Simulation summary

We ran r2SCAN+rVV10 on the band of the bend of OH bonded to Hf and Si (mixed with the Si-O stretch of O bonded to Hf and Si; the higher in wavenumber of 2 such; one mode per cell) at the reacting site after the step O-H* + HfCl4 → O-HfCl3* + HCl on (101̄0) surface of α-quartz SiO₂ bearing 7.6 vicinal silanols per nm² (simulation cell of 1.3 nm²) (remark: such values missed their lab check in r2SCAN+rVV10; the product may have lower forms) and found that its harmonic wavenumber is 1091 cm-1.